1. Mg2TiO4 [P4122]: GW (G₀W₀@r2SCAN) calculated energy gap 5.88 eV
2. Zn₂Sr₃ [R-3c]: r2SCAN meta-GGA modulus of the zinc nuclear quadrupole coupling e²Qq/h 10.2 MHz, highest-frequency Zn NQR line 3.07 MHz